Computed values

- tetragonal Ir2TiHfSr [I-4m2, #119]: r2SCAN nearest-neighbour bond length d(Hf–Ir) 2.63 Å, nearest-neighbour bond length d(Ti–Ir) 2.63 Å, nearest-neighbour bond length d(Sr–Ir) 3.38 Å